{"formula": "LaCl3(10-10)", "case": "reaction La* + 3 Cl* + iPrOH(g) → La vacancy + LaCl2(OiPr)(g) + HCl(g) at a top La atom (originally bonded to 8 Cl), 1.96 nm² slab cell", "xc": "r2SCAN+rVV10", "remark": "this method missed its lab check on which materials etch", "overall reaction energy per removed atom [eV]": 5.35}
{"formula": "periodic bulk crystal of MnCl2", "sg": "R-3m", "case": "etch reaction MnCl2(s) + THF(g) → MnCl2(THF)(g)", "xc": "RPBE//r2SCAN+rVV10", "remark": "only r2SCAN+rVV10 has a lab check's verdict", "overall reaction energy per removed atom [eV]": 0.27}
{"formula": "bulk ZrO2", "sg": "P21/c", "case": "etch reaction ZrO2(s) + 4 Htfac(g) → Zr(tfac)4(g) + 2 H2O(g) (tfac = trifluoroacetylacetonate)", "xc": "ωB97M-V//r2SCAN+rVV10", "remark": "only r2SCAN+rVV10 has a lab check's verdict", "overall reaction energy per removed atom [eV]": -0.58}
{"formula": "bulk-phase Fe", "sg": "Im-3m", "case": "etch reaction Fe(s) + 2 HCl(g) + PMe3(g) → FeCl2(PMe3)(g) + H2(g)", "xc": "r2SCAN+rVV10", "overall reaction energy per removed atom [eV]": -0.92}
{"formula": "β-ZrF4(100) with one ZrF4 adunit", "case": "reaction Zr* + 4 F* + 2 NH3(g) → ZrF2(NH2)2(g) + 2 HF(g) at the added Zr atom (originally bonded to 6 F), 1.54 nm² slab cell", "xc": "RPBE//r2SCAN+rVV10", "remark": "r2SCAN+rVV10 missed its lab check on which materials etch", "overall reaction energy per removed atom [eV]": 2.34}
{"formula": "GaF3(01-12) with a single GaF3 unit added", "case": "reaction Ga* + 3 F* + 3 HCOOH(g) → Ga(HCOO)3(g) + 3 HF(g) at the added Ga atom (originally bonded to 6 F), 2.01 nm² slab cell", "xc": "HSE06-D3(BJ)//r2SCAN+rVV10", "remark": "r2SCAN+rVV10 missed its lab check on which materials etch", "overall reaction energy per removed atom [eV]": 1.90}
{"formula": "bulk MgCl2", "sg": "R-3m", "case": "etch reaction MgCl2(s) + dmpe(g) → MgCl2(dmpe)(g) (dmpe = 1,2-bis(dimethylphosphino)ethane)", "xc": "HSE06-D3(BJ)//r2SCAN+rVV10", "remark": "only r2SCAN+rVV10 has a lab check's verdict", "overall reaction energy per removed atom [eV]": 0.83}
{"formula": "alpha-AlF3(11-20)", "case": "reaction Al* + 3 F* + 3 Zn(C2H5)2(g) → Al vacancy + Al(C2H5)3(g) + 3 ZnF(C2H5)(g) at a top Al atom (originally bonded to 5 F), 1.39 nm² slab cell", "xc": "RPBE//r2SCAN+rVV10", "remark": "r2SCAN+rVV10 missed its lab check on which materials etch", "overall reaction energy per removed atom [eV]": 4.38}